Calculated properties

compound & symmetry & system & theory & remark & base-10 logarithm of the number of vacancies per host atom needed to bind half of the phosphorus atoms at 100 °C & base-10 logarithm of the number of vacancies per host atom needed to bind half of the phosphorus atoms at 400 °C & base-10 logarithm of the number of vacancies per host atom needed to bind half of the phosphorus atoms at 800 °C \\
\hline
hexagonal NbSi₂ (niobium disilicide) & P6₂22 & bound P–vacancy pair, with the vacancy on the Si site, & PBEsol on rescaled r²SCAN geometries & not checked against measurements & -80.1 & -44.8 & -28.4 \\
orthorhombic Ni₂Si (dinickel silicide) & Pnma & bound P–vacancy pair, with the vacancy on the Si site, & PBEsol on rescaled r²SCAN geometries & not checked against measurements; the lowest interstitial has a host atom off its site, which may take a high barrier to reach; in the undisturbed crystal it would dissolve less, bind to vacancies more strongly and perhaps move faster & -69.2 & -38.7 & -24.5 \\